Calculated properties

1. Pd2Si [P-62m, no. 189], Y at the Si position, most stable of the symmetry-inequivalent sites: RPBE on r²SCAN geometries (remark: not checked against measurements) solution energy (against bulk Y and bulk Si) 0.05 eV
2. TiTaN2 [I41/amd, no. 141], Au at the Ti position, atomically ordered alloy: PBEsol on r²SCAN geometries (remark: not checked against measurements) solution energy (against bulk Au and bulk Ti) 7.65 eV
3. Ta [P42/mnm, no. 136], interstitial B, lowest-energy site, B coordinated by 7 Ta, B from B2H6 with H2 released: PBEsol on rescaled r²SCAN geometries (remark: the same calculation in r2SCAN missed its lab check on heats of solution) solution energy (without zero-point energy) -0.31 eV, solution energy (with zero-point energy from r2SCAN) -0.63 eV
4. TaB2 [P6/mmm, no. 191], F at a vacancy trap on the Ta sublattice, 1 B around F, host B atoms off their lattice positions, vacancy creation counted, HF precursor with H2 by-product, pure Ta reference: r²SCAN (remark: not checked against measurements; the real crystal is probably full of vacancies, unlike this ideal one) solution energy (without zero-point energy) 2.54 eV, solution energy (with zero-point energy) 2.52 eV
5. NiAl [Pm-3m], Ca on Ni's site, rich limits set by the pure elements or spontaneous vacancies, ignoring other compounds: PBEsol on r²SCAN geometries (remark: not checked against measurements; may not be converged with the cell's size) solution energy (Ni-rich, Ca from bulk Ca) 3.92 eV, solution energy (Al-rich, Ca from bulk Ca) 2.80 eV
6. K interstitial in a-Ru70Ta30, inserted into the largest voids, then relaxed, average over sites: PBEsol on r²SCAN geometries (remark: not checked against measurements; a learned potential made the glass) solution energy (against bulk K) 5.14 eV
7. Ga interstitial in a-Ni60Nb40, inserted into the largest voids, then relaxed, average over sites: RPBE on r²SCAN geometries (remark: not checked against measurements; a learned potential made the glass) solution energy (against bulk Ga) 0.02 eV, solution energy at the easiest hop's saddle (against bulk Ga) 1.12 eV
8. Ta5N6 [P63/mcm, no. 193], Pd at the Ta position, most stable of the symmetry-inequivalent sites: RPBE on r²SCAN geometries (remark: not checked against measurements) solution energy (against bulk Pd and bulk Ta) 3.11 eV
9. Mo3Al [Pm-3n, no. 223], Na at the Mo position: PBEsol on r²SCAN geometries (remark: not checked against measurements) solution energy (against bulk Na and bulk Mo) 3.92 eV
10. Nb [Im-3m], Cd on Nb's site: PBEsol on r²SCAN geometries (remark: not checked against measurements) solution energy (against bulk Cd) 0.33 eV
11. TiSi2 [Cmcm, no. 63], interstitial Ta: PBEsol on r²SCAN geometries (remark: not checked against measurements; it pushes an atom of Ti off its site) solution energy (against bulk Ta) 4.83 eV
12. interstitial Fe impurity in hydrogenated silicon carbonitride dielectric (amorphous SiCN:H, [H] = 39 at.%), charge state q = 0, lowest-energy site per supercell, averaged over supercells: HSE06 on r²SCAN geometries (remark: not checked against measurements; the glass is a bond-switching model) solution energy (against a free Fe atom) -2.00 eV
13. CoSi [P213, no. 198], N at a vacancy trap on the Co sublattice, N coordinated by 3 Si and 1 Co, vacancy formation energy included, N referenced to N2 gas and removed Co to elemental Co: RPBE on rescaled r²SCAN geometries (remark: not checked against measurements) solution energy (without zero-point energy) 3.74 eV, solution energy (with zero-point energy from r2SCAN) 3.77 eV
14. ZrSi2 [Cmcm, no. 63], interstitial Ga: optB86b-vdW on r²SCAN geometries (remark: not checked against measurements; it pushes an atom of Si off its site) solution energy (against bulk Ga) 2.92 eV
15. an extra Ir atom in amorphous Na2Si2O5, charge +2, Fermi level at mid-gap, mean over cells' lowest sites: DD-PBE0 on r²SCAN geometries (remark: not checked against measurements; a learned potential made the glass; an electronic state is unsure) solution energy (against a free Ir atom) -4.30 eV
16. Ti3SiC2 [P63/mmc], interstitial Au: PBEsol on r²SCAN geometries (remark: not checked against measurements) solution energy (against bulk Au) 1.40 eV
17. RuTi [Pm-3m], In on Ti's site, rich limits set by the pure elements or spontaneous vacancies, ignoring other compounds: PBEsol on r²SCAN geometries (remark: not checked against measurements) solution energy (Ru-rich, In from bulk In) -0.23 eV, solution energy (Ti-rich, In from bulk In) 1.28 eV
18. RhSi [Pnma, no. 62], Br at a vacancy trap on the Si sublattice, Br coordinated by 6 Rh and 4 Si, vacancy formation energy included, Br referenced to Br2 gas and removed Si to elemental Si: RPBE on rescaled r²SCAN geometries (remark: not checked against measurements) solution energy (without zero-point energy) 3.64 eV, solution energy (with zero-point energy from r2SCAN) 3.66 eV
19. interstitial Ga atom in densified a-SiO2, +1 charge state, Fermi level at the middle of the gap, averaged over supercells using the most stable site in each: HSE06 on r²SCAN geometries (remark: not checked against measurements; the glass is a bond-switching model) solution energy (against a free Ga atom) -1.89 eV
20. Ag interstitial in a-In2O3, +1 charge state, Fermi level at the middle of the gap, averaged over supercells using the most stable site in each: r²SCAN (remark: not checked against measurements; a learned potential made the glass) solution energy (against bulk Ag) 0.36 eV, solution energy (against a free Ag atom) -2.51 eV
21. PtAl2 [Fm-3m, no. 225], La at the Al position: RPBE on r²SCAN geometries (remark: not checked against measurements; may not be converged with the cell's size) solution energy (against bulk La and bulk Al) 1.32 eV
22. Hf interstitial in a-Si3N4, charge state q = 0, lowest-energy site per supercell, averaged over supercells: PBEsol on r²SCAN geometries (remark: not checked against measurements; a learned potential made the glass; the guest binds to a flaw of the glass in some cells; this method may prefer other sites) solution energy (against bulk Hf) -0.58 eV, solution energy (against a free Hf atom) -7.64 eV
23. IrAl [Pm-3m, no. 221], Nb at the Al position: RPBE on r²SCAN geometries (remark: not checked against measurements; may not be converged with the cell's size) solution energy (against bulk Nb and bulk Al) 2.00 eV
24. a-ZrSiO4, one Ar atom, most stable site in a single supercell, center 2.8 Å from the nearest unperturbed host atom, shortest guest–host distance d(Ar–O) = 2.91 Å: PBE0-D3(BJ) on r²SCAN+rVV10 geometries (remark: not checked against measurements; a learned potential made the glass) solution energy (from the free gas, negative if bound) -0.07 eV